DFT results

In-Ga-Zn oxide (amorphous, 2:2:1 metal atomic ratio), O atom (bonded to 2 In and 1 Ga; 3.88 Å from the defect) at interstitial H (charge -1; as a hydroxyl; nearest metals Ga at 2.5 Å, In at 2.7 Å, Ga at 3.2 Å, In at 3.2 Å and Ga at 3.5 Å) by r2SCAN meta-GGA (remark: such values missed their lab check; a learned potential made the glass; it may ionize in a larger cell; metals trap two of the electrons, and in HSE06 such forms are almost never as stable as charge +1; includes a lasting rearrangement of the glass; the sign means little, as η is near 1) → ¹⁷O C_Q -5.19 MHz, asymmetry parameter of the nuclear quadrupole interaction 0.91
intermediate in the gas-phase formation of In(CH₃)₂I and Al(CH₃)I₂ from In(CH₃)₃ and AlI₃ via ligand exchange, S = 0, old bonds retained and new bonds formed, not on the reaction path by ωB97M-V//ωB97X-D3(BJ) (remark: not checked against measurements) → ΔH(298 K) relative to separated reactants -120.0 kJ mol⁻¹